{"formula": "initially bare anatase TiO2(001), after adsorbing 5.5 HBr per nm²", "case": "1.28 nm² cell", "xc": "r2SCAN+rVV10", "remark": "a rebuilt layer, which a real surface needn't reach; the starting surface has a lower form", "mean Bader charge (added H bonded to 1 O) [e]": 0.62, "mean H-O bond length (added H bonded to 1 O) [Å]": 0.984}
{"formula": "TiO2-terminated (001) surface of tetragonal SrTiO3, bare before adsorbing 5.0 HCl per nm²", "case": "1.21 nm² supercell", "xc": "r2SCAN+rVV10", "remark": "a rebuilt layer, which a real surface needn't reach", "mean Bader charge (added Cl bonded to 1 Ti) [e]": -0.63, "mean Cl-Ti bond length (added Cl bonded to 1 Ti) [Å]": 2.314}
{"formula": "Rh(100) + 7.0 S/nm² (adsorbed on the bare surface)", "case": "1.15 nm² supercell", "xc": "r2SCAN+rVV10", "remark": "its electronic state is in doubt; r2SCAN+rVV10's magnetism here may be an artefact", "mean Bader charge (added S bonded to 4 Rh) [e]": -0.31, "mean S-Rh bond length (added S bonded to 4 Rh) [Å]": 2.317}